DFT results

Crystal, Space group, System, Theory, Remark, Result
IrIn3, Cmcm, "(010) surface, 9.6 Å film", HSE06, -, density of states within about 0.2 eV of the Fermi level 0.380 states/eV per atom
(101)-oriented NaPoSe2 surface, I41/amd, d_slab = 16.0 Å, HSE06, doubtful, density of states within about 0.2 eV of the Fermi level 0.261 states/eV per atom
(100)-oriented Sr2MnO3Cl surface, P4/nmm, d_slab = 5.8 Å, PBEsol, -, density of states within about 0.2 eV of the Fermi level 0.121 states/eV per atom; spin polarisation near the Fermi level 100 %; largest spin moment on one atom 3.306 μB
Nb2Sn3, Cmce, "(110) surface, 11.2 Å film", PBEsol, -, density of states within about 0.2 eV of the Fermi level 0.557 states/eV per atom